First-principles data

DFT-PBEsol gives the (11-20) surface of Mo2AlC (molybdenum aluminum carbide) (R3m, No. 160) (4.5 Å film) an electronic DOS in a window of about ±0.2 eV centered on the Fermi energy of 0.784 states/eV per atom.
BEEF-vdW predicts that BaAgSn (P4/nmm) has an electronic DOS in a window of about ±0.2 eV centered on the Fermi energy of 0.681 states/eV per atom.
hybrid DFT (HSE06) gives the Zr-Pd-Cu compound ZrPd2Cu (I4/mmm, No. 139) an electronic DOS in a window of about ±0.2 eV centered on the Fermi energy of 0.334 states/eV per atom and a mean Fermi velocity ⟨vF⟩ of 6.151 10⁵ m/s.
hybrid DFT (HSE06) predicts that the (100) surface of Ti-Ni-Al compound Ti2Ni2Al (P4/mbm, No. 127) (6.7 Å film) has an electronic DOS in a window of about ±0.2 eV centered on the Fermi energy of 0.650 states/eV per atom.
hybrid DFT (HSE06) predicts that the (110) surface of Sc-Zr-Zn compound ScZrZn2 (Fm-3m, No. 225) (7.0 Å film) has an electronic DOS in a window of about ±0.2 eV centered on the Fermi energy of 0.714 states/eV per atom.
HISS predicts that LiYCu2P2 (lithium yttrium copper phosphide) (P-3m1, No. 164) has an electronic DOS in a window of about ±0.2 eV centered on the Fermi energy of 0.021 states/eV per atom.
HSE03 predicts that Ti4NbN4 (I4/m) has an electronic DOS in a window of about ±0.2 eV centered on the Fermi energy of 0.371 states/eV per atom.
optB88-vdW predicts that the (110) surface of Mg-Ir-Rh-Al compound MgIrRhAl (F-43m, No. 216) (8.5 Å film) (remark: doubtful) has an electronic DOS in a window of about ±0.2 eV centered on the Fermi energy of 0.590 states/eV per atom.
DFT-PBEsol predicts that the (100) surface of GdCo2B2C (I4/mmm) (7.0 Å film) has an electronic DOS in a window of about ±0.2 eV centered on the Fermi energy of 0.689 states/eV per atom, a degree of spin polarisation around EF of 12.65 % and a highest spin moment of any atom of 6.776 μ_B.
BEEF-vdW predicts that the (001) surface of Au-Cu-Al compound Au6CuAl2 (Fmmm, No. 69) (12.4 Å film) (remark: doubtful) has an electronic DOS in a window of about ±0.2 eV centered on the Fermi energy of 0.325 states/eV per atom.
DFT-PBEsol predicts that Fe8Pt (I4/mmm) has an electronic DOS in a window of about ±0.2 eV centered on the Fermi energy of 0.883 states/eV per atom, a degree of spin polarisation around EF of 12.32 %, a G_Hill of 86.49 GPa, a Hill Young's modulus EH of 224.2 GPa, an elastic stiffness constant C11 of 254.7 GPa and an elastic stiffness constant C12 of 147.1 GPa.
DFT (r2SCAN) predicts that a (110) slab of Mg-Zn-In compound Mg3Zn2In (about 9 Å thick (on the ordered crystal's own axes), with Ag for the outermost Mg) (remark: doubtful) has an electronic DOS in a window of about ±0.2 eV centered on the Fermi energy of 0.399 states/eV per atom.
DFT-PBEsol predicts that a (10-10) film of Hf2Ni4ZnGa (about 10 Å thick, with Pd for the outermost Ni) has an electronic DOS in a window of about ±0.2 eV centered on the Fermi energy of 0.526 states/eV per atom.
DFT (r2SCAN) gives the (001) surface of CaPd4P2 (calcium palladium phosphide) (P4_2/mnm, No. 136) (9.2 Å film) an electronic DOS in a window of about ±0.2 eV centered on the Fermi energy of 0.555 states/eV per atom.
DFT-PBEsol gives the (001) surface of MnCoGe (Pnma) (7.0 Å film) an electronic DOS in a window of about ±0.2 eV centered on the Fermi energy of 0.704 states/eV per atom, a degree of spin polarisation around EF of -18.97 % and a highest spin moment of any atom of 3.186 μ_B.
DFT (r2SCAN) gives a (10-10) film of CuSe2 (about 10 Å thick, with S for the outermost Se) an electronic DOS in a window of about ±0.2 eV centered on the Fermi energy of 0.518 states/eV per atom.
BLYP gives a (100) film of Nb8V2Mo (about 8 Å thick (on the ordered crystal's own axes)) an electronic DOS in a window of about ±0.2 eV centered on the Fermi energy of 1.371 states/eV per atom.
hybrid DFT (HSE06) gives the (010) surface of La6SbTe3S2 (C2/m, No. 12) (6.5 Å film) an electronic DOS in a window of about ±0.2 eV centered on the Fermi energy of 0.408 states/eV per atom.
DFT-PBEsol predicts that the Mg-Ag-In compound Mg5AgIn4 (P4/mmm, No. 123) has an electronic DOS in a window of about ±0.2 eV centered on the Fermi energy of 0.383 states/eV per atom, a G_Hill of 11.08 GPa, a Hill Young's modulus EH of 30.87 GPa, an elastic stiffness constant C11 of 58.08 GPa, an elastic stiffness constant C12 of 36.94 GPa and an elastic stiffness constant C13 of 47.34 GPa.
vdW-DF-C09 predicts that the (010) surface of Ba-Mg-Pt compound BaMg5Pt2 (Immm, No. 71) (8.2 Å film) (remark: doubtful) has an electronic DOS in a window of about ±0.2 eV centered on the Fermi energy of 0.505 states/eV per atom.
r2SCAN+SOC predicts that ZrTaSi (zirconium tantalum silicide) (P4/nmm, No. 129) (remark: doubtful) has an electronic DOS in a window of about ±0.2 eV centered on the Fermi energy of 0.368 states/eV per atom.
DFT (LDA) predicts that SnMoSe4 (tin molybdenum selenide) (Cm, No. 8) has an electronic DOS in a window of about ±0.2 eV centered on the Fermi energy of 0.464 states/eV per atom.
DFT-PBEsol gives the (001) surface of Ti5Se4 (I4/m) (6.9 Å film) an electronic DOS in a window of about ±0.2 eV centered on the Fermi energy of 1.144 states/eV per atom.
DFT (r2SCAN) gives the (11-20) surface of MgZr2N (magnesium zirconium nitride) (R3m, No. 160) (9.8 Å film) an electronic DOS in a window of about ±0.2 eV centered on the Fermi energy of 0.724 states/eV per atom.
DFT (LDA) gives the (010) surface of Cr-Rh compound CrRh2 (Cmcm, No. 63) (13.7 Å film) an electronic DOS in a window of about ±0.2 eV centered on the Fermi energy of 1.296 states/eV per atom.
DFT (LDA) gives a free-standing 2D crystal of Zr2VTe6 (zirconium vanadium telluride) (C2/m, No. 12) (2 layers) an electronic DOS in a window of about ±0.2 eV centered on the Fermi energy of 0.667 states/eV per atom, a degree of spin polarisation around EF of 68.39 % and a highest spin moment of any atom of 1.633 μ_B.
hybrid DFT (HSE06) predicts that the (10-10) surface of Ta-Ni-Ga compound TaNiGa (P-62m, No. 189) (21.7 Å film) has an electronic DOS in a window of about ±0.2 eV centered on the Fermi energy of 0.446 states/eV per atom.
DFT-PBEsol gives the (11-20) surface of NbAuAl (P63/mmc) (4.4 Å film) an electronic DOS in a window of about ±0.2 eV centered on the Fermi energy of 0.660 states/eV per atom.
mBEEF gives the (101) surface of Ag-Al compound AgAl4 (I4/mmm, No. 139) (11.4 Å film) (remark: doubtful) an electronic DOS in a window of about ±0.2 eV centered on the Fermi energy of 0.397 states/eV per atom.
DFT (LDA) gives the (10-10) surface of Ni-In-Bi compound NiIn6Bi2 (P-62m, No. 189) (13.8 Å film) an electronic DOS in a window of about ±0.2 eV centered on the Fermi energy of 0.455 states/eV per atom.
HSE12s gives a (001) slab of elemental selenium (Se) (about 11 Å thick) an electronic DOS in a window of about ±0.2 eV centered on the Fermi energy of 0.240 states/eV per atom.
HSE06+D3(BJ) predicts that PdBr3 (palladium bromide) (C2/m, No. 12) has an electronic DOS in a window of about ±0.2 eV centered on the Fermi energy of 0.644 states/eV per atom.